| Formula | System | Theory | Remark | Result |
|---|---|---|---|---|
| gas-phase TS for protolytic formation of WOF2I2 from WOF3I and HI with release of HF | singlet pathway | ωB97X-D3(BJ) | - | W-F distance (breaking bond) 2.09 Å; W-F Mayer bond order (breaking bond) 0.51; H-I distance (breaking bond) 1.86 Å; H-I Mayer bond order (breaking bond) 0.55; W-I distance (forming bond) 2.99 Å; W-I Mayer bond order (forming bond) 0.48 |
| Si–O bond cleavage in SiF3-OGa(OH)2(H2O) (gallium silicate cluster model) by OH⁻ in aqueous solution | associative pathway, 3 additional explicit waters, etchant concentration 1 mol/L | B3LYP-D4/C-PCM | this method missed its lab check; the vibrations don't confirm a saddle; the metal has fewer neighbors than in many solids, so may react far more easily than its film; the metal may hold too few waters; forms with a further bridge, which can be much lower, were left out | Gibbs energy rise at 25 °C (between the two points that set ωB97M-V's barrier) 36.4 kJ/mol |
| rocksalt magnesium oxide | Al–Li complex (AlMg–LiMg), in the q = 0 charge state | DFT-r2SCAN | - | Bader charge of Mg (one atom 4.4 Å from the defect's centre) 1.67 e |
| gaseous Co(OH)2 | name: dihydroxocobalt | G0W0@ωB97X-D3(BJ)//ωB97X-D3(BJ) | not checked against measurements | binding energy of occupied level 13 (counted from the highest, with levels of like energy grouped) 16.2 eV; binding energy of occupied level 14 (counted from the highest, with levels of like energy grouped) 17.3 eV; binding energy of occupied level 15 (counted from the highest, with levels of like energy grouped) 17.7 eV; binding energy of occupied level 16 (counted from the highest, with levels of like energy grouped) 30.1 eV |